Simulation summary

| crystal | case | functional | remark | ΔH(298 K) relative to separated reactants [kJ mol⁻¹] |
|---|---|---|---|---|
| encounter complex for gas-phase conversion of AlCl3 and Al(C2H5)3 into Al(C2H5)Cl2 and Al(C2H5)2Cl by ligand exchange | spin multiplicity 1 | PW6B95-D3(BJ)//ωB97X-D3(BJ) | not checked against measurements | -60.7 |
| entrance-channel complex of the gas-phase HfCl4 + SiH3NHSiH3 → Hf(N(SiH3)2)Cl3 + HCl reaction | singlet; second reactant: a molecular model of an imide bridge; surface modeled: silicon nitride | ωB97M-V//ωB97X-D3(BJ) | not checked against measurements | -64.2 |